Formula  Symmetry  Theory  Result
MgZn₂(AsO₄)₂  P2₁/c, #14  DFT-r2SCAN  electron density of states mass 0.39 m_e; effective density of conduction states at 300 K 6.1e+18 per cm³; distance to the next conduction band 2.11 eV; hole mass 4.7 m_e; hole density of states mass 8.4 m_e; effective density of valence states at 300 K 6.2e+20 per cm³
MgFe₃(PO₄)₃  P1, #1  r2SCAN+U  electron density of states mass 11 m_e; effective density of conduction states at 300 K 8.7e+20 per cm³; distance to the next conduction band of its spin 0.07 eV; hole mass 36 m_e; hole density of states mass 14 m_e; effective density of valence states at 300 K 1.4e+21 per cm³
KNaCd₃O₄  Cm, #8  DFT-r2SCAN  electron density of states mass 0.25 m_e; effective density of conduction states at 300 K 3.2e+18 per cm³; distance to the next conduction band 3.77 eV; hole mass 2.4 m_e; hole density of states mass 3.8 m_e; effective density of valence states at 300 K 1.9e+20 per cm³
Cs₂AgHCl₆  P4₂/mnm, #136  r2SCAN+rVV10  electron density of states mass 1.9 m_e; effective density of conduction states at 300 K 6.5e+19 per cm³; distance to the next conduction band 0.00 eV; hole mass 2.2 m_e; hole density of states mass 4.6 m_e; effective density of valence states at 300 K 2.5e+20 per cm³
Rb₂LiGaCl₆  P3̄m1, #164  r2SCAN+rVV10  electron density of states mass 0.86 m_e; effective density of conduction states at 300 K 2e+19 per cm³; distance to the next conduction band 2.89 eV; hole mass 2.1 m_e; hole density of states mass 1.9 m_e; effective density of valence states at 300 K 6.6e+19 per cm³
C₉H₁₁N₃O₄  P2₁, #4  r2SCAN+rVV10  electron density of states mass 6.4 m_e; effective density of conduction states at 300 K 4.1e+20 per cm³; distance to the next conduction band 0.00 eV; hole mass 7.1 m_e; hole density of states mass 7.2 m_e; effective density of valence states at 300 K 4.8e+20 per cm³
Ca₃SnS₄  P4/mmm, #123  DFT-r2SCAN  electron density of states mass 0.58 m_e; effective density of conduction states at 300 K 1.1e+19 per cm³; distance to the next conduction band 0.88 eV; hole mass 0.12 m_e; hole density of states mass 0.54 m_e; effective density of valence states at 300 K 9.9e+18 per cm³
Ag₃InF₆  R3̄c, #167  DFT-r2SCAN  electron density of states mass 0.47 m_e; effective density of conduction states at 300 K 8.1e+18 per cm³; distance to the next conduction band 3.51 eV; hole mass 16 m_e; hole density of states mass 17 m_e; effective density of valence states at 300 K 1.8e+21 per cm³
C6H13FO5  P21  r2SCAN+rVV10  electron density of states mass 4.3 m_e; effective density of conduction states at 300 K 2.3e+20 per cm³; distance to the next conduction band 0.26 eV; hole mass 6.4 m_e; hole density of states mass 8.4 m_e; effective density of valence states at 300 K 6.2e+20 per cm³
C₁₄H₁₄MnN₁₀  P2₁/c, #14  r2SCAN+rVV10  electron density of states mass 3.4 m_e; effective density of conduction states at 300 K 1.5e+20 per cm³; distance to the next conduction band of its spin 0.18 eV; hole mass 21 m_e; hole density of states mass 16 m_e; effective density of valence states at 300 K 1.6e+21 per cm³
Mg₁₄NiVO₁₆  Pmmm, #47  r2SCAN+U  electron density of states mass 16 m_e; effective density of conduction states at 300 K 1.6e+21 per cm³; distance to the next conduction band of its spin 0.03 eV; hole mass 46 m_e; hole density of states mass 20 m_e; effective density of valence states at 300 K 2.3e+21 per cm³
YGe₂TaO₈  I4̄m2, #119  DFT-r2SCAN  electron density of states mass 3.6 m_e; effective density of conduction states at 300 K 1.7e+20 per cm³; distance to the next conduction band 0.84 eV; hole mass 3.2 m_e; hole density of states mass 5.0 m_e; effective density of valence states at 300 K 2.8e+20 per cm³
SrEuF₄  P4/mmm, #123  DFT-r2SCAN  electron density of states mass 0.32 m_e; effective density of conduction states at 300 K 4.6e+18 per cm³; distance to the next conduction band of its spin 0.92 eV; distance to the conduction bottom of the other spin 0.27 eV; hole density of states mass 25 m_e; effective density of valence states at 300 K 3.2e+21 per cm³
C₃₁H₄₁ClCuN₅O  P1, #1  r2SCAN+rVV10  electron density of states mass 11 m_e; effective density of conduction states at 300 K 8.9e+20 per cm³; distance to the next conduction band 0.11 eV; hole density of states mass 17 m_e; effective density of valence states at 300 K 1.7e+21 per cm³; distance to the next valence band 0.23 eV
CsLaCuCl₅  C2/c, #15  r2SCAN+rVV10  electron density of states mass 41 m_e; effective density of conduction states at 300 K 6.7e+21 per cm³; distance to the next conduction band 0.00 eV; hole mass 18 m_e; hole density of states mass 19 m_e; effective density of valence states at 300 K 2.1e+21 per cm³
Sr₃ErRhO₆  R3̄c, #167  DFT-r2SCAN  electron density of states mass 14 m_e; effective density of conduction states at 300 K 1.3e+21 per cm³; distance to the next conduction band 0.00 eV; hole mass 5.1 m_e; hole density of states mass 10 m_e; effective density of valence states at 300 K 8.4e+20 per cm³